First-principles data

Cd3Zn2S2Te3 (R3m), (11-20) surface, 4.3 Å film by GAM (remark: doubtful: it includes the strain energy of another functional's geometry) => surface energy 0.08 J m⁻²
Rh2AgSn4 (R-3m), (10-11) face, 10.9 Å thick film by DFT-LDA (remark: doubtful: it includes the strain energy of another functional's geometry) => surface energy 1.03 J m⁻²
ScNi5Al4 (P4/mmm), (110) face, 4.1 Å thick film by r2SCAN meta-GGA => surface energy 1.64 J m⁻²
TaNb2C2 (R-3m), (11-20) face, 9.4 Å thick film by rev-vdW-DF2 (remark: doubtful: it includes the strain energy of another functional's geometry) => surface energy 3.49 J m⁻²
Al2B2N3As (Cm), (010) face, 5.3 Å thick film by r2SCAN meta-GGA => surface energy 1.12 J m⁻²
CaSc2Zn9 (C2/m), (100) face, 12.8 Å thick film by DFT (PBEsol) => surface energy 1.31 J m⁻²
ordered Ga0.4Al0.6Sb (I-4m2), (100) face, 6.5 Å thick film by DFT (PBEsol) => surface energy 0.63 J m⁻²
Zr4SiC2P (P-6m2), (11-20) face, 8.4 Å thick film by r2SCAN meta-GGA => surface energy 1.99 J m⁻²
calcium tungsten oxide (I41/amd), (100) face, 11.0 Å thick film by DFT (PBEsol) => surface energy 0.36 J m⁻²
ScHf2N3 (P-3m1), (10-10) face, 5.5 Å thick film by HSE06 hybrid DFT (remark: doubtful: it includes the strain energy of another functional's geometry) => surface energy 3.02 J m⁻²
Hf2Se3 (C2/c), (010) face, 11.1 Å thick film by PET-OMat-S (machine-learned potential) => surface energy 0.51 J m⁻²
IrSbAs (P21/c), (110) surface, 8.5 Å film by SevenNet-0 (machine-learned potential) => surface energy 1.15 J m⁻²
LiGaPb2O6 (P-31m), (10-10) face, 18.7 Å thick film by DFT (PBEsol) => surface energy 1.21 J m⁻²
ordered Ge0.5Si0.5O2 (P-421m), (001) face, 16.7 Å thick film by r2SCAN meta-GGA => surface energy 2.78 J m⁻²
Mg4ScSe5 (I4/mmm), (001) face, 13.7 Å thick film by DFT (PBEsol) => surface energy 0.41 J m⁻²
Ti2CuH2 (I4/mmm), (100) face, 9.3 Å thick film by HSEsol (remark: doubtful: it includes the strain energy of another functional's geometry) => surface energy 2.04 J m⁻²
Mg2RhAu (Fm-3m), (110) surface, 4.5 Å film by MS1 (remark: doubtful: it includes the strain energy of another functional's geometry) => surface energy 1.24 J m⁻²
Ti6WO12 (R-3), (11-20) face, 9.0 Å thick film by MACE-MPA-0 (machine-learned potential) => surface energy 0.84 J m⁻²
La3Rh2In3 (P-62m), (10-10) face, 6.6 Å thick film by r2SCAN+SOC (remark: doubtful: it includes the strain energy of another functional's geometry) => surface energy 0.91 J m⁻²
Fe3Co2 (I4/mmm), (001) face, 7.0 Å thick film by DFT-LDA (remark: doubtful: it includes the strain energy of another functional's geometry) => surface energy 3.32 J m⁻²
L12 Ni3Sn, (111) face, 8.5 Å thick film by r2SCAN meta-GGA => surface energy 1.55 J m⁻²
ordered In0.5Al0.5P0.25Sb0.75 (Cm), (010) face, 6.6 Å thick film by r2SCAN+D3(BJ)-ATM+SOC (remark: doubtful: it includes the strain energy of another functional's geometry) => surface energy 0.70 J m⁻²
Y2RhSn (P21/m), (010) face, 7.7 Å thick film by optB88-vdW (remark: doubtful: it includes the strain energy of another functional's geometry) => surface energy 1.30 J m⁻²
RuPt3 (P4/mmm), (110) face, 7.7 Å thick film by r2SCAN meta-GGA => surface energy 2.39 J m⁻²
Na2MgSnSe4 (I-4), (100) face, 10.3 Å thick film by DFT-LDA (remark: doubtful: it includes the strain energy of another functional's geometry) => surface energy 0.42 J m⁻²
In5N2P2Sb (I-4m2), (100) surface, 3.9 Å film by r2SCAN meta-GGA (remark: doubtful: it includes the strain energy of another functional's geometry) => surface energy 0.47 J m⁻²
LuHOSe (P21/m), (100) face, 15.2 Å thick film by r2SCAN meta-GGA => surface energy 0.55 J m⁻²
Ta4AlSi (I422), (100) face, 6.2 Å thick film by r2SCAN meta-GGA => surface energy 3.22 J m⁻²
Rb2LiRhH6 (P-3m1), (11-20) face, 11.8 Å thick film by HISS (remark: doubtful: it includes the strain energy of another functional's geometry) => surface energy 0.33 J m⁻²
Ti3Nb2Ru5 (P4/mmm), (101) face, 9.0 Å thick film by vdW-DF3-opt2 (remark: doubtful: it includes the strain energy of another functional's geometry) => surface energy 3.00 J m⁻²
MnNiN2 (I-42d), (110) face, 9.0 Å thick film by HSEsol (remark: doubtful: it includes the strain energy of another functional's geometry) => surface energy 1.30 J m⁻²
Ca3Mg2Ga4 (C2/m), (110) face, 12.4 Å thick film by HSE06 hybrid DFT (remark: doubtful: it includes the strain energy of another functional's geometry) => surface energy 0.86 J m⁻²